DFT results

At the DFT (r2SCAN) level, infinite-layer LaNiO2 shows an incompressibility of 160 GPa.
At the r2SCAN+rVV10 level, lead metaantimonate (PbSb2O6) [P-31m, no. 162] shows an incompressibility of 110 GPa.
At the DFT (r2SCAN) level, LiPdH3 [R-3c, no. 167] shows an incompressibility of 66 GPa.
At the r2SCAN+D4 level, brannerite-type cadmium metavanadate shows an incompressibility of 96 GPa.
At the r2SCAN+rVV10 level, MgBe2P2 [P-3m1, no. 164] shows an incompressibility of 95 GPa.
At the r2SCAN+rVV10 level, InTa2AsSe2 [P-6m2, no. 187] shows an incompressibility of 73 GPa.
According to r2SCAN+rVV10, In3AlTi2Se10 [Cm] has an incompressibility of 44 GPa.
At the r2SCAN+D4 level, TaSi2P4 [P6_3/mmc, no. 194] shows an incompressibility of 54 GPa.